First-principles data

| crystal | symmetry | system | method | calculated band gap [eV] | experiment |
|---|---|---|---|---|---|
| GeSi₂N₄ | Cc, No. 9 | uniaxial strain ε = -1% along [001] | GFN1-xTB (tight binding) | 3.56 | - |
| PdAg₇ | Pmm2, No. 25 | - | PBEsol | 0.00 | - |
| ScBi₂GaO₆ | R3, No. 146 | uniaxial strain ε = -0.5% along [0001] | B3LYP | 4.67 | - |
| Li₅PS₄Cl₂ | Amm2, No. 38 | - | PBE0@PBE | 4.57 | - |
| alpha-NaAlH₄ | - | - | GW (G0W0 from PBE) | 7.13 | - |
| Al₂B₂N₃P | Pmm2, No. 25 | external pressure of 2 GPa | PBEsol | 1.31 | - |
| wurtzite AlSb | P6₃mc, No. 186 | - | PBE+D3(BJ) | 1.03 | AlSb (sphalerite, F-43m): band gap = 1.58 eV (300 K, indirect) |
| Na₂SeO₄ | Fddd, No. 70 | uniaxial strain ε = +2.4% along [001] | PBE+D3(BJ) | 2.84 | - |